First-principles data

ordered CdS0.625Se0.125Te0.25 in Pmm2, neutral antisite selenium on the tellurium sublattice (SeTe), 32-atom cell, μi = μi(pure element) by HSE06 hybrid DFT (remark: doubtful: it includes the strain energy of another functional's geometry) → defect formation enthalpy ΔHf -0.5 eV
Ca2In3 in Fdd2 by r²SCAN+SOC → electronic density of states near the Fermi level (within about 0.4 eV) 0.430 states/eV per atom
CrGeO4 in I41md by PBEsol+DMFT → computed band-gap energy 0.0 eV
Ra2TeF2 in I4/mmm, (100) surface plane, film thickness 8.9 Å by r2SCAN meta-GGA → surface energy 0.7 J/m²
ordered Ba1.5Sr0.5Au3 in Amm2 by PET-OMAD-S (machine-learned potential) → ΔEf -0.6 eV atom⁻¹
YTi2Co2 in I4/mmm, (100) surface plane, film thickness 4.1 Å by DFT-LDA → electron work function 2.3 eV
Sr5Cu2O8 in I4/mmm, substitutional calcium impurity at the strontium site (CaSr) (site 2 of 2), sublattice concentration 1/15 by AM05 (remark: doubtful: it includes the strain energy of another functional's geometry) → substitutional energy -0.1 eV
Ti2MoGe6 in C222, (001) surface plane, film thickness 20.1 Å by r²SCAN+rVV10 → electron work function 4.1 eV